Calculated properties

Formula	System	Functional	Remark	Result
decomposition of adsorbed MoO2I to adsorbed MoOI and adsorbed O on the silicon-terminated (10-11) face of hexagonal MoSi2	-	harmonic transition-state theory on RPBE//rev-vdW-DF2	no saddle, as the path falls straight to the products	decadic logarithm of the forward rate coefficient in s⁻¹ at 200 °C 2.4; decadic logarithm of the forward rate coefficient in s⁻¹ at 300 °C 4.2; decadic logarithm of the forward rate coefficient in s⁻¹ at 400 °C 5.4; base-10 logarithm of the per-site reverse rate constant in s⁻¹ at 300 °C and unit coverages 4.1
the reaction H2O* + F* → HF* + OH* on Mo(321)	-	harmonic transition-state theory on rev-vdW-DF2	this method missed its lab check on barriers	log10 of the site-normalized forward rate constant in s⁻¹ at unit coverages, 200 °C 6.3; log10 of the site-normalized forward rate constant in s⁻¹ at unit coverages, 300 °C 7.3; log10 of the site-normalized forward rate constant in s⁻¹ at unit coverages, 400 °C 8.0; base-10 logarithm of the per-site reverse rate constant in s⁻¹ at 300 °C and unit coverages 10.3
reaction Rh(C2H4)(Cp)* → Rh(Cp)* + C2H4* on Si-terminated MnP-type RhSi(011) (axes b < a < c)	-	harmonic transition-state theory on optB88-vdW//rev-vdW-DF2	the same calculation in rev-vdW-DF2 missed its lab check on barriers	decadic logarithm of the forward rate coefficient in s⁻¹ at 200 °C 9.3; decadic logarithm of the forward rate coefficient in s⁻¹ at 300 °C 10.1; decadic logarithm of the forward rate coefficient in s⁻¹ at 400 °C 10.7; base-10 logarithm of the per-site reverse rate constant in s⁻¹ at 300 °C and unit coverages 4.0
surface step CH3C(C)C(C)CH* + O* → CH2C(C)C(C)CH* + OH* on the (10-11) face of ruthenium	-	harmonic transition-state theory on rev-vdW-DF2	this method missed its lab check on barriers; the barrier may be too low, as DFT didn't follow the whole path	log10 of the site-normalized forward rate constant in s⁻¹ at unit coverages, 200 °C 0.4; log10 of the site-normalized forward rate constant in s⁻¹ at unit coverages, 300 °C 2.5; log10 of the site-normalized forward rate constant in s⁻¹ at unit coverages, 400 °C 4.0; base-10 logarithm of the per-site reverse rate constant in s⁻¹ at 300 °C and unit coverages 5.6
dissociation of adsorbed CH3N(CH)CH2CN(CH2)CH3 into adsorbed CH3N(CH)CH2CN(CH)CH3 and H on Co(0001)	-	harmonic transition-state theory on optB88-vdW//rev-vdW-DF2	the same calculation in rev-vdW-DF2 missed its lab check on barriers; the program warned about an electronic state	decadic logarithm of the forward rate coefficient in s⁻¹ at 200 °C 9.5; decadic logarithm of the forward rate coefficient in s⁻¹ at 300 °C 10.1; decadic logarithm of the forward rate coefficient in s⁻¹ at 400 °C 10.6; base-10 logarithm of the per-site reverse rate constant in s⁻¹ at 300 °C and unit coverages 7.8
H scission step SiHOC(CH3)(CHC(CH3)(O))* → SiOC(CH3)(CHC(CH3)(O))* + H* on the Co/Si termination of CoSi(100)	-	harmonic transition-state theory on RPBE//rev-vdW-DF2	-	decadic logarithm of the forward rate coefficient in s⁻¹ at 200 °C 9.8; decadic logarithm of the forward rate coefficient in s⁻¹ at 300 °C 10.5; decadic logarithm of the forward rate coefficient in s⁻¹ at 400 °C 10.9; base-10 logarithm of the per-site reverse rate constant in s⁻¹ at 300 °C and unit coverages 11.5
reaction Ti(CH3CH(CH3)O)2* → Ti(CH3CH(CH3)O)(CH3C(CH3)O)* + H* on Al-terminated γ-TiAl(110)	-	harmonic transition-state theory on r2SCAN+rVV10//rev-vdW-DF2	the same calculation in rev-vdW-DF2 missed its lab check on barriers; the energy of spin polarization is rev-vdW-DF2's; the barrier may be too low, as DFT didn't follow the whole path; the slab's lower magnetic state isn't used	decadic logarithm of the forward rate coefficient in s⁻¹ at 200 °C 4.1; decadic logarithm of the forward rate coefficient in s⁻¹ at 300 °C 5.6; decadic logarithm of the forward rate coefficient in s⁻¹ at 400 °C 6.6; base-10 logarithm of the per-site reverse rate constant in s⁻¹ at 300 °C and unit coverages 7.2
reaction Rh(EtCp)(cod)* → Rh(cyclo[C(CHCH3)CHCHCHCH])(cod)* + H* on Rh(111) precovered with 1.3 (EtCp) per nm²	1.57 nm² cell, cod: 1,5-cyclooctadiene	harmonic transition-state theory on optB88-vdW//rev-vdW-DF2	the same calculation in rev-vdW-DF2 missed its lab check on clean surfaces' barriers; may be too fast, as any rise to the separated fragments isn't counted	decadic logarithm of the forward rate coefficient in s⁻¹ at 200 °C 8.0; decadic logarithm of the forward rate coefficient in s⁻¹ at 300 °C 8.9; decadic logarithm of the forward rate coefficient in s⁻¹ at 400 °C 9.5
dissociation of adsorbed NH2NH into adsorbed NHNH and H on Ir(111)	-	harmonic transition-state theory on optB88-vdW//rev-vdW-DF2	the same calculation in rev-vdW-DF2 missed its lab check on barriers	decadic logarithm of the forward rate coefficient in s⁻¹ at 200 °C 3.9; decadic logarithm of the forward rate coefficient in s⁻¹ at 300 °C 5.6; decadic logarithm of the forward rate coefficient in s⁻¹ at 400 °C 6.8; base-10 logarithm of the per-site reverse rate constant in s⁻¹ at 300 °C and unit coverages 5.4
the reaction RuF4* → RuF3* + F* on Al-terminated RuAl(100) precovered with 4.7 I per nm²	1.07 nm² cell	harmonic transition-state theory on optB88-vdW//rev-vdW-DF2	the same calculation in rev-vdW-DF2 missed its lab check on clean surfaces' barriers; the layer rearranges into a higher form than its reference, and a lower one may exist	decadic logarithm of the forward rate coefficient in s⁻¹ at 200 °C 5.0; decadic logarithm of the forward rate coefficient in s⁻¹ at 300 °C 6.4; decadic logarithm of the forward rate coefficient in s⁻¹ at 400 °C 7.4; base-10 logarithm of the per-site reverse rate constant in s⁻¹ at 300 °C and unit coverages -1.8
reaction Ni(Cp)* → Ni(cyclo[CCHCHCHCH])* + H* on Ni/Si-terminated NiSi(111)	-	harmonic transition-state theory on rev-vdW-DF2	this method missed its lab check on barriers; a much lower path may exist	decadic logarithm of the forward rate coefficient in s⁻¹ at 200 °C -2.7; decadic logarithm of the forward rate coefficient in s⁻¹ at 300 °C -0.2; decadic logarithm of the forward rate coefficient in s⁻¹ at 400 °C 1.7; base-10 logarithm of the per-site reverse rate constant in s⁻¹ at 300 °C and unit coverages -1.5
the reaction SiCl2OCH(CH3)2* → SiClOCH(CH3)2* + Cl* on Si-terminated C49-TiSi2(021) (axes a < c < b)	-	harmonic transition-state theory on r2SCAN+rVV10//rev-vdW-DF2	the same calculation in rev-vdW-DF2 missed its lab check on barriers; the barrier may be too low, as DFT didn't follow the whole path	decadic logarithm of the forward rate coefficient in s⁻¹ at 200 °C 8.1; decadic logarithm of the forward rate coefficient in s⁻¹ at 300 °C 8.9; decadic logarithm of the forward rate coefficient in s⁻¹ at 400 °C 9.5; base-10 logarithm of the per-site reverse rate constant in s⁻¹ at 300 °C and unit coverages 4.1
Cu(111)-mediated conversion of the SiOC(CH3)(CHC(CH3)(O)) adsorbate to acetylacetonate and Si adspecies	acac: acetylacetonate	harmonic transition-state theory on r2SCAN+rVV10//rev-vdW-DF2	the same calculation in rev-vdW-DF2 missed its lab check on barriers	decadic logarithm of the forward rate coefficient in s⁻¹ at 200 °C 5.3; decadic logarithm of the forward rate coefficient in s⁻¹ at 300 °C 6.6; decadic logarithm of the forward rate coefficient in s⁻¹ at 400 °C 7.5; base-10 logarithm of the per-site reverse rate constant in s⁻¹ at 300 °C and unit coverages 10.1
Langmuir–Hinshelwood reaction between MoO2Cl2* and H* giving MoO2Cl* and HCl* on Mo/N-terminated beta-Mo2N(001)	-	harmonic transition-state theory on RPBE//rev-vdW-DF2	probably too high; only an estimate, as no saddle converged	log10 of the site-normalized forward rate constant in s⁻¹ at unit coverages, 200 °C -9.5; log10 of the site-normalized forward rate constant in s⁻¹ at unit coverages, 300 °C -5.2; log10 of the site-normalized forward rate constant in s⁻¹ at unit coverages, 400 °C -2.1; base-10 logarithm of the per-site reverse rate constant in s⁻¹ at 300 °C and unit coverages 11.7
the reaction SiHCl3* → SiCl3* + H* on Si-terminated NiSi2(111)	-	harmonic transition-state theory on optB88-vdW//rev-vdW-DF2	the same calculation in rev-vdW-DF2 missed its lab check on barriers	decadic logarithm of the forward rate coefficient in s⁻¹ at 200 °C 7.0; decadic logarithm of the forward rate coefficient in s⁻¹ at 300 °C 7.9; decadic logarithm of the forward rate coefficient in s⁻¹ at 400 °C 8.5; base-10 logarithm of the per-site reverse rate constant in s⁻¹ at 300 °C and unit coverages 1.5; reactive sticking coefficient at 300 °C (log10) -4.0
Al3Sc(111) surface reaction AlH(N(CH3)3) → Al(N(CH3)3) + H (Al/Sc termination, all species adsorbed)	-	harmonic transition-state theory on RPBE//rev-vdW-DF2	-	decadic logarithm of the forward rate coefficient in s⁻¹ at 200 °C 10.2; decadic logarithm of the forward rate coefficient in s⁻¹ at 300 °C 10.7; decadic logarithm of the forward rate coefficient in s⁻¹ at 400 °C 11.1; base-10 logarithm of the per-site reverse rate constant in s⁻¹ at 300 °C and unit coverages 7.7
CHNH2(ads) → CNH2(ads) + H(ads) on Al-terminated Al3Ti(110)	-	harmonic transition-state theory on r2SCAN+rVV10//rev-vdW-DF2	the same calculation in rev-vdW-DF2 missed its lab check on barriers	decadic logarithm of the forward rate coefficient in s⁻¹ at 200 °C 8.0; decadic logarithm of the forward rate coefficient in s⁻¹ at 300 °C 9.0; decadic logarithm of the forward rate coefficient in s⁻¹ at 400 °C 9.6; base-10 logarithm of the per-site reverse rate constant in s⁻¹ at 300 °C and unit coverages 9.4
decomposition of chemisorbed or physisorbed AlClI2 to surface-bound AlI2 and Cl on Al/Rh-terminated RhAl(110)	-	harmonic transition-state theory on RPBE//rev-vdW-DF2	a pose with a barely broken bond is lower; the saddle has no imaginary mode on a rigid slab	decadic logarithm of the forward rate coefficient in s⁻¹ at 200 °C 11.1; decadic logarithm of the forward rate coefficient in s⁻¹ at 300 °C 11.3; decadic logarithm of the forward rate coefficient in s⁻¹ at 400 °C 11.4; base-10 logarithm of the per-site reverse rate constant in s⁻¹ at 300 °C and unit coverages 11.3
Al–H bond scission of AlH* to Al* + H* over W(110)	-	harmonic transition-state theory on rev-vdW-DF2	this method missed its lab check on barriers	decadic logarithm of the forward rate coefficient in s⁻¹ at 200 °C 12.6; decadic logarithm of the forward rate coefficient in s⁻¹ at 300 °C 12.7; decadic logarithm of the forward rate coefficient in s⁻¹ at 400 °C 12.7; base-10 logarithm of the per-site reverse rate constant in s⁻¹ at 300 °C and unit coverages 10.1
the reaction P2* → 2 P* on Al-terminated θ-CuAl2(001)	-	harmonic transition-state theory on RPBE//rev-vdW-DF2	the surface itself rearranges	decadic logarithm of the forward rate coefficient in s⁻¹ at 200 °C 10.0; decadic logarithm of the forward rate coefficient in s⁻¹ at 300 °C 10.5; decadic logarithm of the forward rate coefficient in s⁻¹ at 400 °C 10.8